DFT results

Calculations on a Ga atom (bonded to 4 O; 3.79 Å from the defect) at an O vacancy (charge 0; the missing O was bonded to 3 Ga; nearest metals Ga at 1.5 Å, Ga at 1.8 Å, Ga at 2.1 Å, Ga at 3.2 Å and Ga at 3.5 Å) in a-InGaO (In:Ga = 1:5) with DFT-r2SCAN (remark: such values missed their lab check; a learned potential made the glass; the sign means little, as η is near 1) yield a ⁷¹Ga C_Q of 7.5 MHz and an asymmetry parameter η of the electric field gradient tensor of 1.